Calculated properties

According to r²SCAN, tilasite (CaMg(AsO4)F) (at T = 300 K) has a frequency at 50% cumulative lattice thermal conductivity for 100 nm grains of 115 1/cm and a frequency at 90% cumulative lattice thermal conductivity for 100 nm grains of 396 1/cm.